First-principles data

We ran SCAN on the (101) surface of rutile SnO2 (P42/mnm) (10.7 Å film) and found that its EA is 6.36 eV. As measured, SnO2 (P42/mnm) has an electron affinity of 5 eV.